Computed values

Formula  Case  Functional  Remark  Energy of the initial state with respect to the neutral dangling bond plus free H2O [eV]
dangling bond of O3≡Si• type near the Si(110)/SiO2 interface  4.3 Å into the amorphous SiO2 from interface 2, total charge 0, reaction: Si• + H2O → Si-OH + H  LC-ωPBE  one path at one site in one model; an end point may not be fully relaxed; the path dips below its start; not checked against measurements  0.10